Q: What does r²SCAN give for the 197Au Mössbauer effect in Au2Pd4Ni (Cmmm)?
A: The quadrupole splitting (QS) at the Au site is -0.17 mm/s.